Simulation summary

At the r2SCAN+rVV10 level, a parallel bilayer of WS2 midway between AbA BcB and AbA CaC stacking (at -1% biaxial strain, sites lettered from the bottom, anions in capitals) (remark: not checked against measurements) shows an energy relative to AbA BcB stacking of 13.24 meV per unit cell and an interlayer spacing between the facing atomic planes of 3.250 Å.
At the r2SCAN+rVV10 level, monolayer MoSe2 capped with one WSSe layer (S-W-Se, Se facing up) in AbA CaC stacking order (stacking written from the bottom layer up, anion sites capitalized, lattice mismatch fully accommodated by strain) (remark: not checked against measurements) shows an energy relative to AbA BcB stacking of 4.40 meV per unit cell, an interlayer spacing between the facing atomic planes of 3.196 Å, an electrostatic potential step (vacuum above minus below) of 721.8 mV, an interlayer shear mode of rigid layers of 15.3 cm-1, an interlayer breathing mode of rigid layers of 27.9 cm-1 and an electron transfer from the lower layer to the upper of -0.33 ×10¹² cm⁻².
According to r2SCAN+rVV10, a bilayer of WSSe (Se-W-S from the bottom) on WSSe (S-W-Se from the bottom) midway between AbA BcB and AbA CaC stacking (atomic planes listed from the bottom, A/B/C for anions and a/b/c for cations) (remark: not checked against measurements) has an energy relative to AbA BcB stacking of 12.68 meV per unit cell and an interlayer spacing between the facing atomic planes of 3.429 Å.
At the HSE06-D3(BJ) on r2SCAN+rVV10 geometries level, a parallel bilayer of H-MoTe2 in AbA AbA stacking (εxx = εyy = +2%, atomic planes listed from the bottom, A/B/C for anions and a/b/c for cations) (remark: not checked against measurements; sensitive to the layer spacing, which this method didn't relax) shows an energy relative to AbA BcB stacking of 192.33 meV per unit cell.
At the HSE06-D3(BJ) on r2SCAN+rVV10 geometries level, the intermediate structure of parallel bilayer MoS2 halfway between the AbA BcB and AbA CaC configurations (εxx = εyy = -2%, atomic planes listed from the bottom, A/B/C for anions and a/b/c for cations) (remark: not checked against measurements; sensitive to the layer spacing, which this method didn't relax) shows an energy relative to AbA BcB stacking of 23.95 meV per unit cell.
According to r2SCAN+rVV10, a parallel bilayer of MoSe2 with its upper layer shifted 1/6 of the cell's long diagonal from AbA AbA stacking (at -2% biaxial strain, sites lettered from the bottom, anions in capitals, AbA BcB is at 1/3) (remark: not checked against measurements) has an energy relative to AbA BcB stacking of 41.10 meV per unit cell, an interlayer spacing between the facing atomic planes of 3.630 Å and an electrostatic potential step (vacuum above minus below) of -6.9 mV.
According to HSE06-D3(BJ) on r2SCAN+rVV10 geometries, a bilayer of H-MoSTe (Te-Mo-S from the bottom) on WSe2 midway between AbA BcB and AbA CaC stacking (stacking written from the bottom layer up, anion sites capitalized, lattice mismatch fully accommodated by strain) (remark: not checked against measurements; sensitive to the layer spacing, which this method didn't relax) has an energy relative to AbA BcB stacking of 22.43 meV per unit cell.
According to HSE06-D3(BJ) on r2SCAN+rVV10 geometries, a bilayer of WSSe (S-W-Se from the bottom) on MoSSe (Se-Mo-S from the bottom) in AbA CaC stacking (stacking written from the bottom layer up, anion sites capitalized, lattice mismatch fully accommodated by strain) (remark: not checked against measurements; sensitive to the layer spacing, which this method didn't relax) has an energy relative to AbA BcB stacking of -1.67 meV per unit cell.
According to DFT-LDA, a bilayer of MoSSe (S-Mo-Se from the bottom) midway between AbA BcB and AbA CaC stacking (atomic planes listed from the bottom, A/B/C for anions and a/b/c for cations) (remark: not checked against measurements) has an energy relative to AbA BcB stacking of 25.37 meV per unit cell, an interlayer spacing between the facing atomic planes of 3.111 Å and an electrostatic potential step (vacuum above minus below) of 1323.0 mV.
At the optB86b-vdW level, a bilayer of WSSe (S-W-Se from the bottom) on WSe2 in AbA AbA stacking (stacking written from the bottom layer up, anion sites capitalized, lattice mismatch fully accommodated by strain) (remark: not checked against measurements; sensitive to the choice of valence shells) shows an energy relative to AbA BcB stacking of 75.16 meV per unit cell and an interlayer spacing between the facing atomic planes of 3.714 Å.